DFT results

MgO [Fm-3m], Sc on Mg's site next to Ti on Mg's site, charge 0, spin 3/2, about C2v symmetry, nucleus: O with 5 Mg at 2.03 to 2.11 Å and 1 Ti at 2.21 Å, 2.21 Å from the atom with the most spin, mean of 2 alike
functional: DFT-HSE06
isotropic ¹⁷O hyperfine coupling a: 0.42 MHz
axial ¹⁷O hyperfine coupling b (A∥ = a + 2b): 1.17 MHz
quadrupole coupling eQVzz/h of ¹⁷O: -0.25 MHz
field-gradient asymmetry η: 0.66
net spin on the atom (in its Voronoi cell): 0.060 electrons
net p spin on the atom (in its PAW sphere): 0.014 electrons

alpha-quartz SiO$_2$, F–S defect pair ($\mathrm{F_{i}}$–$\mathrm{S_{O}}$), charge 0, spin 1/2, about C1 symmetry, nucleus: O with 2 Si at 1.61 to 1.62 Å, 2.88 Å from the atom with the most spin
functional: DD-PBE0 on HSE06 geometries
isotropic ¹⁷O hyperfine coupling a: -14.2 MHz
axial ¹⁷O hyperfine coupling b (A∥ = a + 2b): -3.18 MHz
quadrupole coupling eQVzz/h of ¹⁷O: -5.56 MHz
net spin on the atom (in its Voronoi cell): 0.024 electrons

baddeleyite-type HfO2, Tc-on-Hf substitution, charge +1, spin 1, about C1 symmetry, nucleus: O with 1 Tc at 2.08 Å and 3 Hf at 2.19 to 2.29 Å, 2.08 Å from the atom with the most spin
functional: DD-PBE0 on HSE06 geometries
isotropic ¹⁷O hyperfine coupling a: -2.00 MHz
axial ¹⁷O hyperfine coupling b (A∥ = a + 2b): 3.23 MHz
quadrupole coupling eQVzz/h of ¹⁷O: -3.89 MHz
net spin on the atom (in its Voronoi cell): 0.051 electrons

hexagonal La2O3 [P-3m1], Mn on La's site, charge +1, spin 3/2, about Cs symmetry, nucleus: O with 1 Mn at 1.79 Å and 3 La at 2.55 to 2.70 Å, 1.79 Å from the atom with the most spin, mean of 2 alike
functional: PBEsol on HSE06 geometries
remark: this charge is never the stable one
isotropic ¹⁷O hyperfine coupling a: -3.68 MHz
axial ¹⁷O hyperfine coupling b (A∥ = a + 2b): 5.95 MHz
quadrupole coupling eQVzz/h of ¹⁷O: -3.99 MHz
net spin on the atom (in its Voronoi cell): 0.111 electrons

alpha-Al$_2$O$_3$ [R$\bar{3}$c], Y–Ga defect pair ($\mathrm{Y_{Al}}$–$\mathrm{Ga_{Al}}$), charge -1, spin 1/2, about C1 symmetry, nucleus: O with 3 Al at 1.82 to 2.01 Å, 2.27 Å from the atom with the most spin
functional: DFT-HSE06
remark: this charge is never the stable one
isotropic ¹⁷O hyperfine coupling a: -78.9 MHz
axial ¹⁷O hyperfine coupling b (A∥ = a + 2b): -8.57 MHz
quadrupole coupling eQVzz/h of ¹⁷O: 2.20 MHz
field-gradient asymmetry η: 0.74
net spin on the atom (in its Voronoi cell): 0.063 electrons
net s spin on the atom (in its PAW sphere): 0.009 electrons

zircon-type HfSiO$_4$, Ti–Al defect pair ($\mathrm{Ti_{Hf}}$–$\mathrm{Al_{Si}}$), charge 0, spin 1/2, about Cs symmetry, nucleus: O with 1 Si at 1.63 Å, 1 Hf at 2.10 Å and 1 Ti at 2.26 Å, 2.7 Å from the atom with the most spin, mean of 2 alike
functional: r²SCAN on HSE06 geometries
remark: in a test radical the isotropic part was over 25% off the all-electron value
isotropic ¹⁷O hyperfine coupling a: -6.01 MHz
axial ¹⁷O hyperfine coupling b (A∥ = a + 2b): -6.17 MHz

β-Ga$_2$O$_3$, Mg–In defect pair ($\mathrm{Mg_{Ga}}$–$\mathrm{In_{Ga}}$), charge 0, spin 1/2, on the Ga site with 6 O at a mean 2.00 Å and the Ga site with 6 O at a mean 2.00 Å, about C1 symmetry, nucleus: O with 3 Ga at 1.85 to 1.93 Å, 2.75 Å from the atom with the most spin
functional: DD-PBE0 on HSE06 geometries
isotropic ¹⁷O hyperfine coupling a: -5.57 MHz
axial ¹⁷O hyperfine coupling b (A∥ = a + 2b): -5.73 MHz
quadrupole coupling eQVzz/h of ¹⁷O: 6.59 MHz
net spin on the atom (in its Voronoi cell): 0.030 electrons

monoclinic ZrO$_2$ [P2$_1$/c], Ge–Al defect pair ($\mathrm{Ge_{Zr}}$–$\mathrm{Al_{Zr}}$), charge 0, spin 1/2, about C1 symmetry, nucleus: O with 1 Al at 1.88 Å and 2 Zr at 2.02 to 2.15 Å, 2.61 Å from the atom with the most spin
functional: DFT-HSE06
remark: a lower, rearranged state exists
isotropic ¹⁷O hyperfine coupling a: -2.56 MHz
axial ¹⁷O hyperfine coupling b (A∥ = a + 2b): -3.46 MHz
quadrupole coupling eQVzz/h of ¹⁷O: -0.99 MHz
field-gradient asymmetry η: 0.57
net spin on the atom (in its Voronoi cell): 0.017 electrons
net p spin on the atom (in its PAW sphere): 0.016 electrons

HfZrO$_4$ [Pc], Y–W defect pair ($\mathrm{Y_{Hf}}$–$\mathrm{W_{Hf}}$), polar orthorhombic phase, Hf and Zr in alternate (001) planes, charge 0, spin 1/2, about C1 symmetry, nucleus: O with 1 W at 2.00 Å, 2 Zr at 2.15 to 2.27 Å and 1 Hf at 2.36 Å, 2.0 Å from the atom with the most spin
functional: DD-PBE0 on HSE06 geometries
isotropic ¹⁷O hyperfine coupling a: 1.72 MHz
axial ¹⁷O hyperfine coupling b (A∥ = a + 2b): -4.21 MHz
quadrupole coupling eQVzz/h of ¹⁷O: -2.68 MHz
net spin on the atom (in its Voronoi cell): 0.028 electrons